Calculated properties

Within HSE, Fe substituting for Ga together with added H near the amorphous SiO2/amorphous InGaZnO4 interface (structural model 2) (4.1 Å into the amorphous InGaZnO4 from interface 1) (remark: one site in one model; this method missed its lab check) is found to have an isotropic Fe-57 hyperfine coupling of the atom with the most spin (charge state +2) of -22.9 MHz.